## Ir2Ca5ICl (Aea2)
DFT-r2SCAN results
ρ: 4.82 g/cm^3
E_hull (compound itself excluded from the hull): 44 meV per atom
cohesive energy: 4.00 eV per atom
electronic DOS g(EF): 0.31 per eV per atom

## Al2CdSiAs4 (I-42m)
G0W0 with spin-orbit coupling results
calculated bandgap energy: 2.27 eV

## zinc hydroxide fluoride (Pnma)
r2SCAN+rVV10 results
E_f: -1.82 eV per atom

## NiSnO3 (R-3)
r2SCAN+U results
ρ: 6.71 g/cm^3
E_hull (compound itself excluded from the hull): 52 meV per atom

## Ag3Be6O9B (P-62m)
DFT-HSE06 results
mean atomic volume: 9.0 Å3/atom

## Ni6RhO8 (Fm-3m)
DFT-r2SCAN results
maximum on-site magnetic moment: 1.60 μB
μ0M: 0.08 T
Fermi-level spin polarization magnitude: 99 %
min(E_non-FM) − EFM: -125 meV per magnetic atom

## GaFe3B4 (Pmmm)
DFT-r2SCAN results
ρ: 6.78 g/cm^3
E_hull (compound itself excluded from the hull): 123 meV per atom
cohesive energy: 5.26 eV per atom
electronic DOS g(EF): 0.28 per eV per atom

## BaCuGe (P63/mmc), (10-12) surface
DFT-r2SCAN results
γ_surf: 0.64 J m-2

## pyrochlore Y2Ge2O7 (Fd-3m), (110) surface
DFT-PBEsol results
VBM depth below vacuum: 5.84 eV

## hafnium silicon telluride (I4/mmm)
r2SCAN+D4 results
G: 38 GPa
elastic modulus (E): 90 GPa

## NaSiSe2 (C2/m)
derived from HSE06, and from the study of doping limits (r2SCAN, against HSE06's band edges) results
doping-limit window width: 1.87 eV

## Si9O17 (P31)
DFT-r2SCAN results
mean atomic volume: 12.7 Å3/atom